First-principles data

Task: estimate the r2SCAN+D3(BJ) result for a two-dimensional (2D) nanosheet of trigonal Hf2ZrS3Se3 (space group No. 157) (1 layer).
Answer: electron band mass 0.44 m₀

Q: What does r2SCAN+D3(BJ) give for monoclinic InGa3Al2Te6 (indium gallium aluminum telluride) (space group No. 8) (remark: doubtful)?
A: The electron band mass is 0.26 m₀.

Task: estimate the PBEsol result for SrMo2S6 (space group C2/m).
Answer: electron band mass 0.33 m₀

Task: estimate the r2SCAN result for triclinic MgGa2S2Te2 (space group No. 1).
Answer: electron band mass 0.24 m₀

Q: What does r2SCAN give for rhombohedral Ba3Sc4O9 (barium scandium oxide) (space group No. 166)?
A: The electron band mass is 1.80 m₀.

Task: estimate the HISS result for monoclinic La2Ti2O7 (lanthanum titanium oxide) (space group No. 12).
Answer: electron band mass 1.93 m₀

Q: What does rev-vdW-DF2 give for triclinic SnPbCd2Br4I4 (space group No. 2)?
A: The electron band mass is 0.34 m₀.

Task: estimate the HSE06 result for ZnHg2SeTe2 (space group C2).
Answer: electron band mass 0.32 m₀

Q: What does r2SCAN give for monoclinic ordered Ag2CdSn0.5Ge0.5S4 (space group No. 6)?
A: The electron band mass is 0.15 m₀.

Q: What does LDA give for monoclinic CoS2Cl2 (space group No. 12) (remark: doubtful: the gap is so narrow that the bands may be inverted)?
A: The electron band mass is 0.72 m₀.

Q: What does r2SCAN give for rhombohedral KAg3ZrSe3S (space group No. 160)?
A: The electron band mass is 0.30 m₀.

Task: estimate the r2SCAN+D3(BJ) result for a sheet of PtOF2 (space group Pca21) (1 layer).
Answer: electron band mass 1.93 m₀

Q: What does LDA give for a two-dimensional (2D) nanosheet of monoclinic ordered MoSSe0.5Te0.5 (space group No. 8) (1 layer)?
A: The electron band mass is 0.55 m₀.

Task: estimate the LDA result for monoclinic Sr4Mg2BiP3 (strontium magnesium bismuth phosphide) (space group No. 8).
Answer: electron band mass 0.14 m₀

Task: estimate the optB88-vdW result for a two-dimensional (2D) nanosheet of rhombohedral MoSSe (space group No. 160) (1 layer).
Answer: electron band mass 0.53 m₀

Q: What does rVV10 give for a two-dimensional (2D) nanosheet of monoclinic HfSnS4 (hafnium tin sulfide) (space group No. 15) (1 layer)?
A: The electron band mass is 0.51 m₀.